DFT results

alpha-cristobalite SiO2 (101) surface, single silanol coverage 4.9 /nm², reaction O-Si(nPr)(OMe)2* + H → O-Si(nPr)(OMe)* + MeOH (ligand's removal by a hydrogen atom; following O-H* + Si(nPr)(OMe)3 → O-Si(nPr)(OMe)2* + MeOH; the grafted Si is bonded to one O of the surface), A = 1.63 nm² per surface cell | r2SCAN+rVV10 (remark: not checked against measurements) | activation barrier (from the adsorbed state): 1.22 eV | transition-state energy (relative to the separated reactants): 1.16 eV | reverse barrier (from the adsorbed products): 0.74 eV | overall barrier (largest rise from any state to a later one, desorption included): 1.22 eV
hydroxylated (-111) surface of monoclinic HfO2 with 2.3 terminal and 2.3 bridging OH groups per nm², C atom (bonded to 3 H and S) of intact adsorbed MeSH, adsorbed at a surface density of 0.76 × 10¹⁴ per cm² | r2SCAN+rVV10 | bond length C-H: 1.09 Å | bond length C-S: 1.81 Å | height above the adsorbate-free surface's top heavy atom: 1.6 Å
Ru(0001), with a quarter layer of O in hcp hollows (2×2), surface Ru atom (bonded to 9 Ru, and to N of the adsorbate; 1.2 Å below the adsorbate-free surface's top heavy atom) beside intact adsorbed N2O, coverage 0.99 per nm² | r2SCAN on r2SCAN+rVV10 geometries (remark: at best metastable, as a reacted form is lower) | Bader charge of Ru (ground state): 0.14 e | Bader charge of Ru (with the core hole, counting its charge): -0.15 e
an isolated pair of neutral Be and Ru atoms, lowest electronic state found, relative to the separate atoms | scalar-relativistic LDA (remark: not checked against measurements) | interaction energy (0.4 Å apart): 721.1 eV | interaction energy (0.45 Å apart): 517.0 eV | interaction energy (0.5 Å apart): 379.4 eV | interaction energy (0.6 Å apart): 215.8 eV | interaction energy (0.7 Å apart): 127.2 eV | interaction energy (0.8 Å apart): 74.83 eV
amorphous InGaZnO4 cooled from the melt at 3 K/ps, O atom (bonded to 1 In and 2 Ga; 2.58 Å from the defect) at an O vacancy holding two H (charge +2; as one H on metal and a hydroxyl; the missing O was bonded to 3 In and 1 Zn; nearest metals In at 2.1 Å, In at 2.1 Å, In at 2.6 Å, Zn at 2.7 Å and Ga at 3.2 Å) | HSE06 on r2SCAN geometries (remark: such values missed their lab check; a learned potential made the glass) | quadrupole coupling C_Q of ¹⁷O: 5.80 MHz
gaseous tantalum pentachloride (TaCl5), Cl atom (bonded to Ta; Cl-Ta 2.27 Å; one of 3 alike), isolated-molecule calculation | RPBE ΔSCF on r2SCAN+rVV10 geometries (remark: its lab check passed, but lacked some of these elements) | core-level Cl 2p3/2 binding energy (from the vacuum level, calibrated to one measured line): 206.13 eV | core-level Cl 2p3/2 binding-energy shift (relative to Cl bonded to H in gaseous HCl): -1.26 eV
clean Si(100)-p(2×2) with buckled dimers, C atom (bonded to O and Mo, and to Si of the surface) of intact adsorbed Mo(CO)6, adsorbed at a surface density of 0.85 × 10¹⁴ per cm² | r2SCAN on r2SCAN+rVV10 geometries (remark: at best metastable, as a reacted form is lower) | Bader charge of C (ground state): -0.10 e
hydroxylated alpha-Al2O3 (0001) carrying 15.3 × 10¹⁴ bridging OH/cm², gain peak (mostly the antisymmetric C-H stretch of CH3 bonded to Si) in the infrared difference spectrum (after less before, reacting groups only, field normal to the surface, 20 cm-1 line width) of the step O-H* + SiMe3(NMe2) → O-SiMe3* + HNMe2, in-plane cell area of 1.4 nm² | r2SCAN+rVV10 (remark: such values missed their lab check in r2SCAN+rVV10; the product may have lower forms) | harmonic wavenumber: 3079 cm-1
gaseous RuCl2, name: ruthenium dichloride | ωB97M-V//ωB97X-D3(BJ) (remark: not checked against measurements) | vertical ionization energy: 10.28 eV | adiabatic ionization energy: 9.78 eV | vertical electron affinity: 2.65 eV | adiabatic electron affinity: 2.74 eV | anion vertical detachment energy: 2.80 eV
free-standing (-101) slab of monoclinic (P21/c) ZrO2 with 8 cation layers, 2x1 slab supercell without adsorbates | r2SCAN+rVV10 (remark: not checked against measurements) | mean bond length in cation layer 1 (counted from the surface, mean of both faces): 2.044 Å | mean bond length in cation layer 2 (counted from the surface, mean of both faces): 2.140 Å | mean bond length in cation layer 3 (counted from the surface, mean of both faces): 2.162 Å | mean bond length in cation layer 4 (counted from the surface, mean of both faces): 2.141 Å
corundum-type Ga2O3, tungsten dopant on a gallium site | HSE | emission width at 300 K (hole capture at charge +2): 0.74 eV